PBEsol ΔSCF on r2SCAN+rVV10 geometries predicts that an O atom (in C9H24N3O3Zr; bonded to 2 O) of the adsorbed product of the step O-Zr(NEtMe)3* + O3 → O-Zr(NEtMe)2(NMeCHMe-OOOH)* (earlier: Zr(NEtMe)4 binds at O-H and loses NEtMe as HNEtMe) on silanol-terminated SiO2 (α-cristobalite, (101) face) with 4.9 single ≡Si–OH sites per nm² (adsorbed at an areal density of 0.61/nm²) (remark: its lab check passed, but had no case like this; the product may have lower forms; less sure, as electrons probably drifted into a level that the hole pulls down) has an O 1s binding energy (referenced to the vacuum level of the adsorbate-free surface, calibrated to one measured line) of 540.16 eV and a XPS chemical shift of O 1s from the substrate component of 2.22 eV. HSE06 ΔSCF on r2SCAN+rVV10 geometries gives a surface O atom (bonded to 2 Al, and to Si of the adsorbate; level with the adsorbate-free surface's top heavy atom; one of 2 alike) beside the adsorbed product of the step O-H* + O-SiH(NMe2)2* → (O)2SiH(NMe2)* + HNMe2 (earlier: SiH(NMe2)3 binds at O-H and loses NMe2 as HNMe2) on hydroxylated (0001) surface of α-Al2O3 with a bridging OH density of 15.3 nm⁻² (adsorbed at an areal density of 0.73/nm²) (remark: its lab check passed, but had no case like this; the product may have lower forms) an O 1s binding energy (referenced to the vacuum level of the adsorbate-free surface, calibrated to one measured line) of 534.96 eV and a XPS chemical shift of O 1s from the substrate component of 0.80 eV.